Within r²SCAN+rVV10, HgGa4Sb4Te in R3m is found to have an electron mass (in the ab plane) of 0.023 m_e and an electron mass (along c) of 0.032 m_e.
Within r²SCAN+U+rVV10, NH4V(NH3)O(PO4) in P21, No. 4 is found to have an electron mass (along b) of 20 m_e and an electron mass (at 4° from a) of 39 m_e.